Simulation summary

WU2 (I4/mmm)
functional: MACE-MPA-0 (machine-learned potential)
average volume per atom: 19 A^3/atom

TaZrHfO6 (I4mm)
functional: MACE-MPA-0 (machine-learned potential)
formation energy from the elements: -3.2 eV atom⁻¹

Al4CO4 (Cmc21), ε_[100] = -0.5%, uniaxial
functional: HSE06+BSE
optical reflectance for 589 nm light: 9.838 %
n at 589 nm: 1.914
experiment: unstrained Al4CO4 (orthorhombic): refractive index = 2.01 (at 589 nm, greatest principal value)

C10H10Cl2CdN6O2 (P-1), at 2 GPa
functional: PET-OMat-S+D3(BJ) (machine-learned potential)
average volume per atom: 10 A^3/atom